Crystal & Case & Theory & Force pulling the Cl back (at 9.45 fs) [eV/Å] & Force pulling the Cl back (at 20.18 fs) [eV/Å] & Force pulling the Cl back (at 32.43 fs) [eV/Å] & Force pulling the Cl back (at 44.01 fs) [eV/Å] & Force pulling the Cl back (at 59.67 fs) [eV/Å] & Force pulling the Cl back (at 77.21 fs) [eV/Å] \\
\hline
rearranged form of bare β-Ga2O3(010), then modified (O replaced by 2 Cl: 0.7 per nm²) & recoil ejection of Cl from the surface, outermost surface Cl, 2-fold coordinated to Ga, one run after a 5.854 eV kick straight out along the normal, lateral cell area 1.37 nm², 0 K & r2SCAN molecular dynamics & 2.10 & 2.10 & 1.69 & 1.35 & 0.97 & 0.68 \\